At the DFT (r2SCAN) level, a Ga atom (bonded to 4 O; 3.33 Å from the defect) at an O vacancy (charge 0; the missing O was bonded to 1 Ga and 2 Zn; nearest metals Zn at 1.6 Å, Ga at 1.6 Å, Zn at 2.1 Å, Zn at 3.3 Å and Ga at 3.3 Å) in a-InGaZnO (In:Ga:Zn = 1:1:2) (remark: not checked against measurements; a learned potential made the glass; includes a lasting rearrangement of the glass; with the core hole its sign may differ) shows an initial-state Ga 1s binding-energy shift (relative to its element's mean in the defect-free film) of -0.17 eV and an initial-state Ga 1s binding-energy shift (relative to the same atom without the defect) of -0.17 eV.
At the DFT (r2SCAN) level, a Ga atom (bonded to 4 O; 3.57 Å from the defect) at an O vacancy (charge +2; the missing O was bonded to 2 Ga and 1 Zn; nearest metals Zn at 2.6 Å, Zn at 3.0 Å, Ga at 3.1 Å, Ga at 3.2 Å and Ga at 3.6 Å) in amorphous GaZnO_x (Ga/Zn = 2/1) (remark: not checked against measurements; a learned potential made the glass; without the cell's charged background, about 0.2 eV higher per unit of positive charge; with the core hole its sign may differ) shows an initial-state Ga 1s binding-energy shift (relative to its element's mean in the defect-free film) of 0.59 eV and an initial-state Ga 1s binding-energy shift (relative to the same atom without the defect) of 0.30 eV.
According to DFT (r2SCAN), a Ga atom (bonded to 4 O; 3.98 Å from the defect) at an O vacancy holding one H (charge +1; as H on metal; the missing O was bonded to 1 In and 2 Ga; nearest metals Ga at 2.0 Å, In at 2.1 Å, Ga at 2.2 Å, Ga at 3.1 Å and In at 3.6 Å) in a-InGaZnO (In:Ga:Zn = 1:4:1) (remark: not checked against measurements; a learned potential made the glass; without the cell's charged background, about 0.2 eV higher per unit of positive charge; with the core hole its sign may differ) has an initial-state Ga 1s binding-energy shift (relative to its element's mean in the defect-free film) of -0.29 eV and an initial-state Ga 1s binding-energy shift (relative to the same atom without the defect) of -0.09 eV.
At the DFT (r2SCAN) level, a Ga atom (bonded to 5 O; 2.95 Å from the defect) at an O vacancy with one H 3.4 Å away (charge +1; as H on metal; the missing O was bonded to 1 In and 3 Ga; the metals nearest to the vacant site are Ga at 1.8 Å, Ga at 2.0 Å, Ga at 2.2 Å, In at 2.7 Å and Ga at 3.3 Å) in amorphous InGaO_x (In/Ga = 1/2) (remark: not checked against measurements; a learned potential made the glass; without the cell's charged background, about 0.2 eV higher per unit of positive charge; with the core hole its sign may differ) shows an initial-state Ga 1s binding-energy shift (relative to its element's mean in the defect-free film) of 0.14 eV and an initial-state Ga 1s binding-energy shift (relative to the same atom without the defect) of 0.04 eV.
According to DFT (r2SCAN), a Ga atom (bonded to 4 O; 3.68 Å from the defect) at interstitial H (charge -1; as a hydroxyl; nearest metals Ga at 2.2 Å, Ga at 2.4 Å, In at 2.7 Å, In at 3.0 Å and Ga at 3.2 Å) in amorphous In-Ga oxide (In:Ga = 1:5) (remark: not checked against measurements; a learned potential made the glass; metals trap two of the electrons, and in HSE06 such forms are almost never as stable as charge +1; includes a lasting rearrangement of the glass; without the cell's charged background, about 0.2 eV higher per unit of positive charge; with the core hole its sign may differ) has an initial-state Ga 1s binding-energy shift (relative to its element's mean in the defect-free film) of 0.35 eV and an initial-state Ga 1s binding-energy shift (relative to the same atom without the defect) of 0.22 eV.
According to DFT (r2SCAN), a Ga atom (bonded to 4 O; 3.37 Å from the defect) at interstitial H (charge -1; as a hydroxyl; nearest metals Zn at 2.4 Å, Zn at 2.5 Å, In at 2.6 Å, Ga at 2.9 Å and Ga at 3.3 Å) in a-InGaZnO (In:Ga:Zn = 2:3:1) (remark: not checked against measurements; a learned potential made the glass; metals trap two of the electrons, and in HSE06 such forms are almost never as stable as charge +1; includes a lasting rearrangement of the glass; without the cell's charged background, about 0.2 eV higher per unit of positive charge; with the core hole its sign may differ) has an initial-state Ga 1s binding-energy shift (relative to its element's mean in the defect-free film) of 0.37 eV and an initial-state Ga 1s binding-energy shift (relative to the same atom without the defect) of -0.04 eV.
According to DFT (r2SCAN), a Ga atom (bonded to 5 O; to 4 O without the defect; 3.37 Å from the defect) at an O vacancy (charge +2; the missing O was bonded to 3 Ga; nearest metals Ga at 2.6 Å, Ga at 2.7 Å, Ga at 2.8 Å, Ga at 3.0 Å and Ga at 3.4 Å) in amorphous GaZnO_x (Ga/Zn = 5/1) (remark: not checked against measurements; a learned potential made the glass; without the cell's charged background, about 0.2 eV higher per unit of positive charge; with the core hole its sign may differ) has an initial-state Ga 1s binding-energy shift (relative to its element's mean in the defect-free film) of -0.14 eV and an initial-state Ga 1s binding-energy shift (relative to the same atom without the defect) of 0.04 eV.
According to DFT (r2SCAN), a Ga atom (bonded to 5 O; 3.09 Å from the defect) at interstitial H (charge -1; as a hydroxyl; nearest metals Ga at 2.5 Å, Ga at 2.5 Å, Ga at 2.8 Å, Ga at 2.9 Å and Ga at 3.1 Å) in Ga2O3 with an amorphous structure (remark: not checked against measurements; a learned potential made the glass; metals trap two of the electrons; without the cell's charged background, about 0.2 eV higher per unit of positive charge; with the core hole its sign may differ) has an initial-state Ga 1s binding-energy shift (relative to its element's mean in the defect-free film) of -0.28 eV and an initial-state Ga 1s binding-energy shift (relative to the same atom without the defect) of -0.40 eV.
According to DFT (r2SCAN), a Ga atom (bonded to 5 O; to 4 O without the defect; 3.38 Å from the defect) at an O vacancy with one H 2.2 Å away (charge -1; as H on metal; the missing O was bonded to 1 Ga and 3 Zn; the metals nearest to the vacant site are Zn at 1.5 Å, Zn at 1.9 Å, Zn at 2.1 Å, Ga at 2.3 Å and Ga at 3.4 Å) in amorphous GaZnO_x (Ga/Zn = 1/1) (remark: not checked against measurements; a learned potential made the glass; the structure isn't a minimum in HSE06; metals trap two of the electrons; without the cell's charged background, about 0.2 eV higher per unit of positive charge; with the core hole its sign may differ) has an initial-state Ga 1s binding-energy shift (relative to its element's mean in the defect-free film) of -0.14 eV and an initial-state Ga 1s binding-energy shift (relative to the same atom without the defect) of -0.28 eV.
At the DFT (r2SCAN) level, a Ga atom (bonded to 4 O; to 5 O without the defect; 2.49 Å from the defect) at an O vacancy (charge 0; the missing O was bonded to 2 In, 1 Ga and 1 Zn; nearest metals Zn at 1.7 Å, In at 2.1 Å, In at 2.1 Å, Ga at 2.5 Å and In at 3.3 Å) in a-InGaZnO (In:Ga:Zn = 1:2:1) (remark: not checked against measurements; a learned potential made the glass; with the core hole its sign may differ) shows an initial-state Ga 1s binding-energy shift (relative to its element's mean in the defect-free film) of -0.12 eV and an initial-state Ga 1s binding-energy shift (relative to the same atom without the defect) of 0.06 eV.
According to DFT (r2SCAN), a Ga atom (with a share of the trapped electrons; neighbours O at 1.87, 1.93, 1.98 and 2.24 Å; nearest metal In at 2.58 Å; 1.64 Å from the defect) at an O vacancy (charge 0; the missing O was bonded to 1 In, 2 Ga and 1 Zn; nearest metals In at 1.6 Å, Ga at 1.6 Å, Ga at 2.7 Å, Zn at 3.1 Å and Ga at 3.2 Å) in a-InGaZnO (In:Ga:Zn = 3:2:1) (remark: not checked against measurements; a learned potential made the glass; the structure isn't a minimum in HSE06; with the core hole its sign may differ) has an initial-state Ga 1s binding-energy shift (relative to its element's mean in the defect-free film) of -0.05 eV and an initial-state Ga 1s binding-energy shift (relative to the same atom without the defect) of -0.12 eV.
According to DFT (r2SCAN), a Ga atom (bonded to 4 O; 3.32 Å from the defect) at interstitial H (charge -1; as H on metal; nearest metals In at 1.8 Å, Zn at 2.7 Å, In at 2.9 Å, In at 3.3 Å and Ga at 3.3 Å) in a-InGaZnO (In:Ga:Zn = 10:1:1) (remark: not checked against measurements; a learned potential made the glass; the structure isn't a minimum in HSE06; usually not the lowest form at this charge; without the cell's charged background, about 0.2 eV higher per unit of positive charge; with the core hole its sign may differ) has an initial-state Ga 1s binding-energy shift (relative to its element's mean in the defect-free film) of 0.11 eV and an initial-state Ga 1s binding-energy shift (relative to the same atom without the defect) of -0.28 eV.
At the DFT (r2SCAN) level, a Ga atom (bonded to 5 O; to 4 O without the defect; 3.50 Å from the defect) at an O vacancy (charge 0; the missing O was bonded to 1 In, 1 Ga and 1 Zn; nearest metals Ga at 1.6 Å, In at 1.6 Å, Zn at 2.0 Å, In at 3.3 Å and Zn at 3.4 Å) in a-InGaZnO (In:Ga:Zn = 2:1:2) (remark: not checked against measurements; a learned potential made the glass; with the core hole its sign may differ) shows an initial-state Ga 1s binding-energy shift (relative to its element's mean in the defect-free film) of 0.06 eV and an initial-state Ga 1s binding-energy shift (relative to the same atom without the defect) of -0.26 eV.
According to DFT (r2SCAN), a Ga atom (bonded to 4 O; 3.17 Å from the defect) at an O vacancy (charge +2; the missing O was bonded to 1 In, 1 Ga and 2 Zn; nearest metals Zn at 2.6 Å, In at 2.6 Å, Ga at 2.7 Å, Zn at 2.8 Å and Ga at 3.2 Å) in a-InGaZnO (In:Ga:Zn = 1:1:4) (remark: not checked against measurements; a learned potential made the glass; without the cell's charged background, about 0.2 eV higher per unit of positive charge; with the core hole its sign may differ) has an initial-state Ga 1s binding-energy shift (relative to its element's mean in the defect-free film) of -0.18 eV and an initial-state Ga 1s binding-energy shift (relative to the same atom without the defect) of 0.14 eV.
At the DFT (r2SCAN) level, a Ga atom (bonded to 4 O; 3.99 Å from the defect) at interstitial H (charge -1; as H on metal; nearest metals In at 1.8 Å, In at 2.0 Å, Ga at 3.1 Å, Ga at 3.5 Å and Ga at 3.7 Å) in amorphous In-Ga oxide (In:Ga = 1:1) (remark: not checked against measurements; a learned potential made the glass; usually not the lowest form at this charge; without the cell's charged background, about 0.2 eV higher per unit of positive charge; with the core hole its sign may differ) shows an initial-state Ga 1s binding-energy shift (relative to its element's mean in the defect-free film) of 0.01 eV and an initial-state Ga 1s binding-energy shift (relative to the same atom without the defect) of -0.01 eV.
According to DFT (r2SCAN), a Ga atom (bonded to 4 O; to 5 O without the defect; 2.47 Å from the defect) at an O vacancy with one H 2.6 Å away (charge -1; as H on metal; the missing O was bonded to 1 Ga and 2 Zn; the metals nearest to the vacant site are Zn at 1.4 Å, Zn at 1.5 Å, Zn at 1.8 Å, Ga at 2.5 Å and Zn at 2.9 Å) in amorphous GaZnO_x (Ga/Zn = 1/5) (remark: not checked against measurements; a learned potential made the glass; it may ionize in a larger cell; metals trap two of the electrons, and in HSE06 such forms are almost never as stable as charge +1; without the cell's charged background, about 0.2 eV higher per unit of positive charge; with the core hole its sign may differ) has an initial-state Ga 1s binding-energy shift (relative to its element's mean in the defect-free film) of 0.55 eV and an initial-state Ga 1s binding-energy shift (relative to the same atom without the defect) of 0.47 eV.
According to DFT (r2SCAN), a Ga atom (neighbours O at 1.84, 1.84, 1.84 and 1.85 Å; nearest metal Zn at 2.98 Å; 3.2 Å from the defect) at interstitial H (charge +1; as a hydroxyl; nearest metals In at 2.7 Å, In at 2.8 Å, In at 3.0 Å, Ga at 3.2 Å and Ga at 3.3 Å) in low-density amorphous InGaZnO4 (5.53 g/cm³) (remark: not checked against measurements; a learned potential made the glass; includes a lasting rearrangement of the glass; without the cell's charged background, about 0.2 eV higher per unit of positive charge; with the core hole its sign may differ) has an initial-state Ga 1s binding-energy shift (relative to its element's mean in the defect-free film) of 0.05 eV and an initial-state Ga 1s binding-energy shift (relative to the same atom without the defect) of 0.52 eV.
At the DFT (r2SCAN) level, a Ga atom (neighbours O at 1.82, 1.86 and 1.90 Å; H at 1.58 Å; nearest metal Ga at 2.96 Å; 1.58 Å from the defect) at an O vacancy holding one H (charge +1; as H on metal; the missing O was bonded to 1 Ga and 2 Zn; nearest metals Ga at 1.7 Å, Zn at 2.0 Å, Zn at 2.1 Å, Ga at 3.0 Å and Zn at 3.4 Å) in amorphous GaZnO_x (Ga/Zn = 1/2) (remark: not checked against measurements; a learned potential made the glass; without the cell's charged background, about 0.2 eV higher per unit of positive charge; with the core hole its sign may differ) shows an initial-state Ga 1s binding-energy shift (relative to its element's mean in the defect-free film) of 0.62 eV and an initial-state Ga 1s binding-energy shift (relative to the same atom without the defect) of 0.71 eV.
At the DFT (r2SCAN) level, a Ga atom (bonded to 4 O; to 5 O without the defect; 2.44 Å from the defect) at an O vacancy (charge 0; the missing O was bonded to 1 In and 2 Ga; nearest metals In at 1.5 Å, Ga at 1.6 Å, Ga at 2.4 Å, Zn at 2.7 Å and In at 3.4 Å) in a-InGaZnO (In:Ga:Zn = 3:1:1) (remark: not checked against measurements; a learned potential made the glass; with the core hole its sign may differ) shows an initial-state Ga 1s binding-energy shift (relative to its element's mean in the defect-free film) of 0.02 eV and an initial-state Ga 1s binding-energy shift (relative to the same atom without the defect) of 0.20 eV.